Simulation summary

At the r2SCAN+rVV10 level, a Fᵢ× center in zinc blende Si₀.₅Ge₀.₅ (32-atom cell) (remark: doubtful) shows a total magnetization of the cell of 0.185 Bohr magnetons and a max. atomic spin moment m_s of 0.009 Bohr magnetons.
At the DFT (PBE) level, Al substituting for Zn in MgZn in P63/mmc (5.56% Al) shows a lattice constant a of 5.337 Å, a unit-cell edge length c of 8.911 Å, an average bond length at the dopant site (6 nearest neighbors) of 2.727 Å and a change in average atomic volume of 0.605 %.
At the rev-vdW-DF2 level, the (0 1 0) surface of Ag₂CuSn in P2₁/m, #11 (6.9 Å film) shows an electron work function of 4.61 eV.
According to vdW-DF-C09, Cu substituting for Sn in α-SnO in P4/nmm (under -0.75% of biaxial strain in the (001) plane, 1 in 16) (remark: doubtful: it includes the strain energy of another functional's geometry) has a substitution energy E_sub of 2.28 eV.